Compound	Case	Theory	Remark	E_seg,min (from a bulk Au substitutional site, negative if bound) [eV]
chlorine at the [1-10] tilt Σ11 (113) symmetric coincidence-site-lattice grain boundary in FCC Au	Γ = 1/0.71 atoms/nm²	DFT-r2SCAN	this method missed its lab check	-0.36